We ran r2SCAN+rVV10 on the etch step *Ga + *OH + HCl(g) + H2O(g) → *Ga-Cl + H2O(g) + H2O(g) (HCl turning OH into H2O, with H2O as the proton's relay) on GaAs(110), with one OH on each top Ga and one H on each top As (1.35 nm² cell) (remark: the surface is metastable, as it has a lower form) and found that its zero-point vibrational energy correction to the coadsorption energy of both reactants before reaction is 0.17 eV and its zero-point contribution to the reaction energy with reactants and products both at infinite separation is 0.08 eV.

When the reaction O-Al(acac)2* + H2O + H2O → O-Al(OH)(acac)* + Hacac + H2O (co-reactant's ligand exchange; following O-H* + Al(acac)3 → O-Al(acac)2* + Hacac; the grafted Al is bonded to one O of the surface) on low-cristobalite SiO<sub>2</sub>(101) carrying 4.9 single (Q³) SiOH groups per 100 Å² (1.63 nm² cell) is calculated with r2SCAN+rVV10, the zero-point correction to the co-adsorption energy of both molecules before reaction is 0.21 eV and the zero-point contribution to the reaction energy, with reactants and products each at infinite separation is 0.09 eV.